Simulation summary

amorphous-phase InGaZnO4, In atom (bonded to 5 O; to 6 O without the defect; 2.45 Å from the defect) at an O vacancy holding one H (charge +1; as H on metal; the missing O was bonded to 1 In, 1 Ga and 2 Zn; nearest metals Ga at 1.9 Å, Zn at 2.3 Å, Zn at 2.4 Å, In at 2.5 Å and Zn at 3.2 Å)
functional: DFT (r2SCAN)
remark: such values missed their lab check, which had only other elements; a learned potential made the glass
¹¹⁵In quadrupolar coupling constant C_Q: -256 MHz
electric field gradient asymmetry parameter: 0.43